DFT results

With DFT-PBEsol, we obtain for the (110) surface of MgSc2Ir [Fm-3m] (11.7 Å film) a WF of 4.00 eV.
With DFT-HSE06, we obtain for Sc4BiS2 [#11] a density of states N(E) averaged over approximately E_F ± 0.4 eV of 0.395 states/eV per atom.